Calculated properties

rutile TiO2 in P42/mnm, +5.4% shear strain between [110] and [001] by AM05 (remark: doubtful) → CBM effective mass 0.80 m_0 [observed: unstrained TiO2 (anatase, I41/amd): electron mass 1 m_e (smallest effective mass, slightly oxygen-deficient)]
PbSrHfSnO6 in Pmmm, at 3 GPa by SCAN (remark: doubtful) → CBM effective mass 0.53 m_0
6H-carborundum by GFN1-xTB (tight binding) → CBM effective mass 0.61 m_0 [observed: electron mass 0.69 m_e (6H)]
GaAl₂N₃ in Cm, #8, +3.6% biaxial strain in the (001) plane by GGA-PBE → CBM effective mass 0.24 m_0